First-principles data

Q: What does r2SCAN+rVV10 give for Tl2P2S6 [#71]?
A: The shear modulus is 12 GPa and the Young's modulus is 31 GPa.

Task: estimate the r²SCAN result for Sc8OsPt2 [#12].
Answer: shear modulus 28 GPa and Young's modulus 77 GPa

Task: estimate the GGA-PBEsol result for Zr5AlSn2 [#140].
Answer: shear modulus 56 GPa and Young's modulus 144 GPa

Q: What does r²SCAN give for Rb2TiO3 [#64]?
A: The shear modulus is 17 GPa and the Young's modulus is 43 GPa.

Q: What does r²SCAN give for LaCrOTe2 [#62]?
A: The shear modulus is 32 GPa and the Young's modulus is 82 GPa.

Q: What does r²SCAN give for Sc2SiTe [I41/amd]?
A: The shear modulus is 44 GPa and the Young's modulus is 109 GPa.

Q: What does r2SCAN+rVV10 give for YBeBi [#63]?
A: The shear modulus is 22 GPa and the Young's modulus is 56 GPa.

Q: What does r2SCAN+rVV10 give for Sc3InS6 [#15]?
A: The shear modulus is 37 GPa and the Young's modulus is 91 GPa.

Q: What does r²SCAN give for KTl(CN)4 [#88]?
A: The shear modulus is 4 GPa and the Young's modulus is 11 GPa.

Task: estimate the r2SCAN+rVV10 result for TaRhGa [#194].
Answer: shear modulus 59 GPa and Young's modulus 163 GPa

Q: What does r²SCAN give for DyNi2B2 [#15]?
A: The shear modulus is 74 GPa and the Young's modulus is 194 GPa.

Task: estimate the r²SCAN result for Na2Te [Fm-3m].
Answer: shear modulus 12 GPa and Young's modulus 31 GPa

Task: estimate the r2SCAN+rVV10 result for Ti5O2 [C2/c].
Answer: shear modulus 91 GPa and Young's modulus 233 GPa

Q: What does r²SCAN give for Nb2Fe3Co [#194]?
A: The shear modulus is 80 GPa and the Young's modulus is 206 GPa.

Q: What does r²SCAN give for TiW [#65]?
A: The shear modulus is 56 GPa and the Young's modulus is 154 GPa.

Task: estimate the r²SCAN result for Fe3Al2Si4 [#63].
Answer: shear modulus 125 GPa and Young's modulus 308 GPa

Q: What does r2SCAN+rVV10 give for AgCdF3 [Pnma]?
A: The shear modulus is 15 GPa and the Young's modulus is 43 GPa.

Q: What does r2SCAN+rVV10 give for Cu3HgTe2 [#12]?
A: The shear modulus is 13 GPa and the Young's modulus is 33 GPa.

Q: What does r²SCAN give for LaWO4Cl [Pnma]?
A: The shear modulus is 25 GPa and the Young's modulus is 68 GPa.

Task: estimate the r²SCAN result for HfTiSb [I4/mmm].
Answer: shear modulus 45 GPa and Young's modulus 120 GPa

Task: estimate the r²SCAN result for Sr3Ge2N2 [P21/m].
Answer: shear modulus 33 GPa and Young's modulus 83 GPa

Q: What does r²SCAN give for Er4BSe3 [#65]?
A: The shear modulus is 58 GPa and the Young's modulus is 143 GPa.

Task: estimate the r²SCAN result for TiTaCu [#129].
Answer: shear modulus 60 GPa and Young's modulus 161 GPa

Q: What does r²SCAN give for DyGa3 [Pm-3m]?
A: The shear modulus is 43 GPa and the Young's modulus is 108 GPa.